Simulation summary

Si2N3H (Cmc21) / HSE06 / net magnetic moment μ: 0.00 μB per atom
Pa3 Sb5 U1 (P6$_3$/mcm) / PBE / formation enthalpy: -0.48 eV per atom
F2 K1 (I4/mcm) / PBE0 / theoretical lowest direct bandgap: 5.30 eV / mass density: 2.49 g/cm3 / energy above the lowest-energy combination of other phases: 47 meV atom⁻¹
N1 Se1 Ta1 (Pmmn) / r2SCAN+rVV10 / mass density: 8.15 g/cm3 / atomization energy per atom: 6.37 eV per atom